DFT results

| Crystal | Symmetry | Functional | Result |
|---|---|---|---|
| Sr2InRh3O8 | R3m | DFT-HSE06 | calculated minimum direct band gap 2.99 eV; calculated SOC-corrected band gap 2.99 eV |
| Mn15SnO24 | R-3 | DFT-HSE06 | calculated minimum direct band gap 0.19 eV |
| Rb3Hg2NiF9 | P-3m1 | DFT-HSE06 | calculated minimum direct band gap 3.38 eV; calculated SOC-corrected band gap 2.92 eV |
| Li4AlRuO6 | C2 | DFT-HSE06 | calculated minimum direct band gap 2.91 eV |